Calculated properties

Sc2Ge2O7 (C2/m), on the lattice of Sc2Si2O7 by r2SCAN → mean distance to the closest neighbouring atom 1.777 Å, mean bond length between the Ge site and its 4 nearest neighbours 1.721 Å